r²SCAN+D3(BJ)-ATM gives a neutral S monovacancy (site 2 of 3) in a sheet of ZnPS3 (vs. pure elements, 30 atoms/cell) a ΔE_f of 1.6 eV.
MS-PBEl gives a neutral Ta vacancy in TaNb4Ga3 [C2/c] (32-atom cell, from the pure elements) (remark: doubtful: it includes the strain energy of another functional's geometry) a ΔE_f of 2.7 eV.
DFT (r2SCAN) gives a neutral interstitial Cu atom in ordered Hf0.5Zr0.5O2 [I4_1md, tetragonal] (vs. pure elements, 24 atoms/cell) a ΔE_f of 5.7 eV.
r²SCAN+SOC predicts that a neutral Cu monovacancy (7-fold site) in Ga2Cu3Y [P6_3/mmc, hexagonal] (vs. pure elements, 36 atoms/cell) has a ΔE_f of 0.7 eV.